Computed values

crystal, space group, case, method, remark, result
VTiN, P4/nmm, -, PBEsol, -, elastic stiffness constant C33 449.0 GPa; elastic stiffness constant C44 129.9 GPa; ν_VRH 0.264; polycrystalline longitudinal elastic wave velocity v_l 8.588 km/s; polycrystalline shear wave velocity 4.865 km/s; Debye temperature from elastic constants 729.2 K
AlAuMg, Cmcm, -, PBEsol, -, average volume per atom 17.9 Å³ per atom
ZrTi4N4, I4/m, "-4.5% biaxial strain in the (001) plane, other dimensions held", PBEsol, without LO-TO splitting, ω_max(Γ) 707 cm^-1
NbW2Ta2, I4mm, -, r2SCAN, -, theoretical energy gap 0.00 eV
B2PAs, P-4m2, -, HSE06, -, cell parameter a 3.284 angstrom; unit-cell parameter c 4.650 angstrom; mass per unit volume 4.222 g/cc; average nearest-neighbor distance 1.996 angstrom; d_min(As–first shell) 2.046 angstrom; distance from As to its farthest first-shell neighbor 2.046 angstrom
Pt3Mo, P4/mmm, -, EAM (force field), -, average volume per atom 15.3 Å³ per atom
Ag3PS4, I-42m, -, MS0, -, E_f -0.17 eV/atom
Ba2SrSc, F-43m, -, r2SCAN, -, E_f 0.29 eV/atom
CsZnInCl6, P312, -, HSE06, -, theoretical energy gap 5.16 eV
Ti6Ga2C, Fm-3m, -, HSE06, -, theoretical energy gap 0.00 eV
BaPdSnSi2, I4mm, on the lattice of BaPdGeSi2, LAK, -, density of states N(E) averaged over approximately E_F ± 0.2 eV 0.326 states/eV per atom
ZnBeMgSe3, P3m1, +3.6% shear strain between [1-100] and [0001], r2SCAN, -, static dielectric constant ε_0 8.3
cubic perovskite YbCsCl3, -, +0.8% uniaxial strain along [110], r2SCANh, -, "theoretical direct gap E_g,dir 2.286 eV"
double perovskite TaAlSr2O6, -, at 10 GPa, WC, -, theoretical energy gap 3.69 eV
AlIn2N3, P-3m1, -1.6% biaxial strain in the (0001) plane, SCAN, -, theoretical energy gap 1.67 eV
Cs6OTe2, P-3m1, -, PBEsol, -, bulk elastic modulus 14 GPa